Calculated properties

Within r²SCAN+rVV10, the reaction Si-Si + NH3 → Si-NH2 + H-Si of one molecule with one Si-Si bond in amorphous SiOₓ with x = 1.75 (modelled as Si40O70) (at one 2.3 Å bond picked for a low product, with the attacked Si bonded to 3 O and 1 Si, and the leaving Si to 3 O and 1 Si at angles of 110°, 110° and 111° to the bond, before the molecule comes) (remark: the glass is a bond-switching model) is found to have a Bader charge of the attacked Si of 2.63 e and a Bader charge of the leaving Si of 2.29 e. A recoil event initiated on the gallium sublattice of GaN in P63mc (wurtzite (B4), 4-fold coordinated by N, 192-atom box at 0 K, initial momentum tilted about 3° from [000-1] and 69° from the bond vector toward a neighbor, with the N atom 3.2 Å ahead lying 0.2 Å off the recoil axis) was studied in r²SCAN molecular dynamics (remark: not checked against measurements), where its energy stored in the relaxed damage (after a recoil of 51.4 eV) equals 6.51 eV. Within r²SCAN+rVV10, the etch step (*N)SiF3 + HCl(g) → *NH + SiClF3(g) (HCl breaking the last Si-N back bond; once the site has reacted with 2 HF) on β-Si3N4(0001) with 6.0 NH2 and 6.0 NH per nm² (1.50 nm² cell) is found to have a length of the new N-H bond in the product of 1.01 Å. Within LAK ΔSCF on r²SCAN geometries, an O atom (neighbours Ga at 1.86 Å (which has 5 O), Ga at 1.88 Å (5 O), Zn at 1.94 Å (4 O), Zn at 2.45 Å (4 O); 2.51 Å from the defect) at interstitial H (charge -1; as H on metal; nearest metals Zn at 1.7 Å, Ga at 1.8 Å, Zn at 3.1 Å, Zn at 3.2 Å and Ga at 3.2 Å) in amorphous Ga-Zn-O with Ga:Zn = 1:1 (remark: not checked against measurements; a learned potential made the glass; usually not the lowest form at this charge; without the cell's charged background, about 0.2 eV higher per unit of positive charge) is found to have a core-level O 1s binding-energy shift (relative to its element's mean in the defect-free film) of -0.85 eV. Within r²SCAN+rVV10, the band of the O-H stretch of hydrogen-bonded OH bonded to Si (the highest in wavenumber of 3 such; one mode per cell) at the reacting site after the step O-SiMe3* + Sn(NMe2)4 → O-Sn(NMe2)3* + SiMe3(NMe2) (earlier: SiMe3(NMe2) binds at O-H and loses NMe2 as HNMe2) on α-cristobalite SiO2(101) with 4.9 single silanols per nm² (1.6 nm² cell) (remark: not checked against measurements; the product may have lower forms) is found to have an infrared intensity (per cell, field normal to the surface) of 16 km/mol. Within transition-state theory on HSE06-D3(BJ)//r²SCAN+rVV10, the reaction O-H* + SiHMe3 → O-SiMe3* + H2 (first ligand exchange) on α-Al2O3(0001) bearing 15.3 bridging OH per nm² (hydroxylated) (calculated in a cell of 1.37 square nanometers) (remark: r2SCAN+rVV10 missed its lab check on barriers) is found to have a log10 of the rate constant of crossing the barrier in s⁻¹ (from the adsorbed state, 100 °C) of -8.6, a log10 of the rate constant of crossing the barrier in s⁻¹ (from the adsorbed state, 200 °C) of -4.0, a log10 of the rate constant of crossing the barrier in s⁻¹ (from the adsorbed state, 300 °C) of -1.1 and a log10 of the rate constant of crossing the barrier in s⁻¹ (from the adsorbed state, 400 °C) of 1.0. Within DFT-PBEsol, a single W adatom on Cu(111) with W in a quarter of its top layer (remark: the same calculation in r2SCAN+rVV10 missed its lab check on metal adatoms; the added element's arrangement is assumed; one such structure, met by chance) is found to have an adsorption energy from the free atom, once it has entered or rearranged the surface of -8.452 eV. Within r²SCAN ΔSCF on r²SCAN+rVV10 geometries, an O atom (bonded to H and C, and to Hf of the surface; accepting an H bond from N, donating an H bond to O) of intact adsorbed EtOH on aminated m-HfO2(001) with 3.8 bridging NH2/nm² and 3.8 bridging OH/nm² (surface coverage 0.95 nm⁻²) (remark: not checked against measurements; the surface is metastable, as it has a lower form) is found to have a core-level O 1s binding-energy shift (relative to O bonded to H and C in gaseous EtOH) of -0.83 eV, an initial-state part of the O 1s shift (relative to O bonded to H and C in gaseous EtOH) of 1.17 eV and a final-state (screening) part of the O 1s shift (relative to O bonded to H and C in gaseous EtOH) of -2.00 eV.